bare Cu(110), surface Cu atom (bonded to 7 Cu, and to Cl and Mo of the adsorbate; 0.1 Å above the adsorbate-free surface's top heavy atom; one of 4 alike) beside the adsorbed product of the step MoCl5 → MoCl4* + Cl*, coverage 0.93 per nm²
functional: r2SCAN ΔSCF on r2SCAN+rVV10 geometries
remark: its lab check passed, but had no case like this; the product may have lower forms
BE(Cu 2p3/2) relative to the Fermi edge with single-line experimental calibration: 932.56 eV
XPS chemical shift of Cu 2p3/2 from the substrate component: -0.24 eV
initial-state contribution to the substrate-referenced copper 2p3/2 binding-energy shift: -0.32 eV
final-state relaxation term in BE(Cu 2p3/2) − BE(substrate Cu 2p3/2): 0.08 eV